Computed values

Calculations on Ti3MoRh2 (P4/mmm) with r2SCAN+rVV10 yield a DOS near EF (about ±0.2 eV) of 0.628 states/eV per atom. With r2SCAN, we obtain for Ti3GaC (Cmcm) (-0.8% uniaxial strain along [001]) a DOS near EF (about ±0.2 eV) of 0.616 states/eV per atom, a strain energy of 0.850 meV per atom and a uniaxial stress σ (positive in tension) of -2.474 GPa. Calculations on SrLa2Zn3 (P4/mmm) (on the lattice of CaLa2Zn3) with r2SCAN+SOC yield a DOS near EF (about ±0.2 eV) of 0.720 states/eV per atom. With r2SCAN, we obtain for Au2ZnSnS3Te (Cm) (on the lattice of Au2CdSnS3Te) a DOS near EF (about ±0.2 eV) of 0.142 states/eV per atom. Calculations on HfPtPdCu (I-4m2) (+2.4% biaxial strain in the (001) plane) with r2SCAN+SOC yield a DOS near EF (about ±0.2 eV) of 0.371 states/eV per atom, a mean Fermi speed of 5.567 10⁵ m/s and an average in-plane normal stress (+ tensile, − compressive) of 4.680 GPa. With LDA (VWN), we obtain for IrPdGe4 (P4/mmm) (on the lattice of IrNiGe4) a DOS near EF (about ±0.2 eV) of 0.249 states/eV per atom. Calculations on Pd3Zn (P-6m2) (on the lattice of Cu3Zn) with rMS-RPBEl yield a DOS near EF (about ±0.2 eV) of 0.741 states/eV per atom and a mean Fermi speed of 4.774 10⁵ m/s. With rVV10, we obtain for Ge3S2Se4 (P3m1) a DOS near EF (about ±0.2 eV) of 0.286 states/eV per atom, a Voigt–Reuss–Hill shear modulus of 16.71 GPa, a VRH-averaged elastic modulus E of 43.80 GPa, a c11 of 104.6 GPa, a c12 of 42.62 GPa and a c13 of 20.15 GPa. Calculations on Ti4RuAlN2 (P-6m2) with HSE06 yield a DOS near EF (about ±0.2 eV) of 0.434 states/eV per atom. With rMS-RPBEl, we obtain for hcp Ru (P63/mmc) a DOS near EF (about ±0.2 eV) of 0.756 states/eV per atom and a mean Fermi speed of 6.943 10⁵ m/s. With HSEsol+SOC, we obtain for D019 Ni3Sn (+1.2% uniaxial strain along [1-100]) a DOS near EF (about ±0.2 eV) of 0.314 states/eV per atom, a strain energy of 1.338 meV per atom and a uniaxial stress σ (positive in tension) of 2.882 GPa. Calculations on Ag2GeSn (P4/mmm) with LDA yield a DOS near EF (about ±0.2 eV) of 0.343 states/eV per atom.